Computed values

Within hybrid DFT (HSE06), an Ir interstitial defect in corundum (alumina) (charge -2, spin 1/2, about C1 symmetry, nucleus: O with 3 Al at 1.81 to 1.92 Å and 1 Ir at 2.31 Å, part of the defect, 2.31 Å from the atom with the most spin) (remark: a lower, rearranged state exists) is found to have a net p spin on the atom (in its PAW sphere) of 0.128 electrons.

an extra Ni atom in amorphous Ta3N5 (charge +1, mean over cells' lowest sites) was studied in DFT (r2SCAN) (remark: this method missed its lab check; a learned potential made the glass), where its distance from Ni to its nearest atom equals 1.98 Å.

Within transition-state theory on r²SCAN+rVV10, a single Mn adatom at an A step (with a square microfacet) of Ag(111) (remark: this method missed its lab check on barriers; the adatom is metastable, as it's lower once it enters or rearranges the surface; only a scale, as the barrier is under 3 kT) is found to have a rate per path of hopping on the terrace (25 °C) of 2.2e+11 s⁻¹, a rate per path of hopping on the terrace (100 °C) of 3.3e+11 s⁻¹, a rate per path of hopping on the terrace (250 °C) of 5.3e+11 s⁻¹ and a rate per path of hopping on the terrace (400 °C) of 6.8e+11 s⁻¹.

An O atom (neighbours In at 2.07 Å (which has 4 O), In at 2.14 Å (5 O), In at 2.17 Å (5 O); 2.42 Å from the defect) at an O vacancy (charge 0; the missing O was bonded to 4 In; nearest metals In at 1.8 Å, In at 2.0 Å, In at 2.4 Å, In at 2.7 Å and In at 3.9 Å) in amorphous In-Ga-Zn-O (In:Ga:Zn = 10:1:1) was studied in LAK ΔSCF on r²SCAN geometries (remark: not checked against measurements; a learned potential made the glass), where its core-level O 1s binding-energy shift (relative to its element's mean in the defect-free film) equals 0.07 eV.